AgSnTeSe (R-3m) by r2SCAN+rVV10 -> absorptive part ε_2 of the interband dielectric function averaged from 800 to 2500 nm 7.7
tetragonal ZnAu12Cu3 (#123) by DFT (r2SCAN) -> absorptive part ε_2 of the interband dielectric function averaged from 800 to 2500 nm 27
tetragonal RuNbSrAs2 (#119) by DFT (r2SCAN) -> absorptive part ε_2 of the interband dielectric function averaged from 800 to 2500 nm 20
monoclinic Au2Ba3Sb2 (#12) by r2SCAN+rVV10 -> absorptive part ε_2 of the interband dielectric function averaged from 800 to 2500 nm 10